We ran RPBE//r²SCAN+rVV10 on the reaction O-H* + AlMe3 → O-AlMe2* + CH4 (AlMe3 = trimethylaluminium) on TiN(111) ending in a complete oxygen layer at the would-be nitrogen sites, with every third O atom bonded to H (0.93 nm² of surface per supercell) (remark: r2SCAN+rVV10 missed its lab check on barriers) and found that its activation barrier (from the adsorbed state) is 0.23 eV and its transition-state energy (relative to the separated reactants) is -0.15 eV.